{"formula": "bare Si0.5Ge0.5(100), with buckled dimers (p(2×2))", "case": "surface Si atom (bonded to Si and 2 Ge, and to P of the adsorbate; 0.7 Å below the adsorbate-free surface's top heavy atom) beside intact adsorbed PH3, coverage 0.82 per nm²", "xc": "r2SCAN ΔSCF on r2SCAN+rVV10 geometries", "remark": "its lab check passed, but had no case like this; one random arrangement of the alloy", "BE(Si 2p3/2) relative to E_vac of the surface prior to adsorption (single-line experimental calibration) [eV]": 104.64, "XPS chemical shift of Si 2p3/2 from the substrate component [eV]": 0.43, "initial-state contribution to the Si 2p3/2 core-level shift relative to the substrate peak [eV]": 0.28, "core-hole screening contribution to the Si 2p3/2 BE shift relative to the substrate signal [eV]": 0.15}
{"formula": "pristine monoclinic HfO2(001)", "case": "Si atom (bonded to 4 Cl, and to 2 O of the surface) of intact adsorbed SiCl4, at a coverage of 0.95/nm²", "xc": "r2SCAN ΔSCF on r2SCAN+rVV10 geometries", "remark": "its lab check passed, but had no case like this; the surface is metastable, as it has a lower form; at best metastable, as a reacted form is lower", "BE(Si 2p3/2) relative to E_vac of the surface prior to adsorption (single-line experimental calibration) [eV]": 108.01}
{"formula": "amorphous SiO2 with 4.1 OH per nm²", "case": "Si atom (in CH5OSi; bonded to H, O and C, and to O of the surface) of the adsorbed product of the step O-SiHMe(OEt)* + H2O → O-SiHMe(OH)* + EtOH (earlier: SiHMe(OEt)2 binds at O-H and loses OEt as EtOH), coverage 0.69 per nm²", "xc": "HSE06 ΔSCF on r2SCAN+rVV10 geometries", "remark": "its lab check passed, but had no case like this; one small patch, and a learned potential made the glass; the surface is metastable, as it has a lower form; the product may have lower forms", "BE(Si 2p3/2) relative to E_vac of the surface prior to adsorption (single-line experimental calibration) [eV]": 107.73, "XPS chemical shift of Si 2p3/2 from the substrate component [eV]": -1.19}
{"formula": "pristine monoclinic ZrO2(-111)", "case": "Si atom (in C3H9OSi; bonded to O and 3 C) of reacted SiMe3(OH) (split into C3H9OSi (on Zr) and H (on O)), at a coverage of 0.75/nm²", "xc": "r2SCAN ΔSCF on r2SCAN+rVV10 geometries", "remark": "its lab check passed, but had no case like this; other products may be lower", "BE(Si 2p3/2) relative to E_vac of the surface prior to adsorption (single-line experimental calibration) [eV]": 105.41}
{"formula": "Si(100)-(2×1), with one H on each dimer atom", "case": "surface Si atom (bonded to H and 3 Si; 1.4 Å below the adsorbate-free surface's top heavy atom) beside intact adsorbed MoOCl4, coverage 0.85 per nm²", "xc": "PBEsol ΔSCF on r2SCAN+rVV10 geometries", "remark": "its lab check passed, but had no case like this; partly dissociated, with a bond stretched by over 18%; at best metastable, as a reacted form is lower; a bond of the surface opens", "BE(Si 2p3/2) relative to E_vac of the surface prior to adsorption (single-line experimental calibration) [eV]": 104.07, "XPS chemical shift of Si 2p3/2 from the substrate component [eV]": 0.08}
{"formula": "bare NiSi(010), in the setting Pnma, whose b is the shortest axis", "case": "surface Si atom (bonded to 4 Ni and Si, and to Sn of the adsorbate; 0.1 Å above the adsorbate-free surface's top heavy atom) beside intact adsorbed Sn(NMe2)4, coverage 0.44 per nm²", "xc": "PBEsol ΔSCF on r2SCAN+rVV10 geometries", "remark": "its lab check passed, but had no case like this; the thin slab distorts; the surface is metastable, as it has a lower form; at best metastable, as a reacted form is lower", "Si 2p3/2 binding energy (referenced to the Fermi level, calibrated to one measured line) [eV]": 99.28, "XPS chemical shift of Si 2p3/2 from the substrate component [eV]": -0.49}